First-principles data

formula	system	method	remark	energy to desorb the etch product [eV]
HfF4(100)	reaction Hf(CH3CN)* + 4 F* → Hf vacancy + HfF4(CH3CN)(g) at a top Hf atom (originally bonded to 6 F), 1.52 nm² cell	ωB97M-V//r²SCAN+rVV10	not checked against measurements	4.57
Cl-terminated (-111) surface of monoclinic HfO2 with 9.2 Cl atoms per nm²	reaction Hf(tfac)2* + 2 Cl* → Hf vacancy + HfCl2(tfac)2(g) (tfac = trifluoroacetylacetonate) at a top Hf atom (originally bonded to 4 O and 3 Cl), 1.31 nm² cell	rev-vdW-DF2//r²SCAN+rVV10	not checked against measurements; includes the strain of a crowded layer; may include a rearrangement of the surface	1.49